Calculated properties

We ran PBEsol on HSE06 geometries on Hf on Al's site next to Hf on Al's site in wurtzite AlN (P63mc) (charge +1, spin 1/2, about Cs symmetry, nucleus: Al with 4 N at 1.87 to 1.91 Å, 3.08 Å from the atom with the most spin) and found that its quadrupole coupling eQVzz/h of ²⁷Al is -3.28 MHz and its net spin on the atom (in its Voronoi cell) is 0.074 electrons.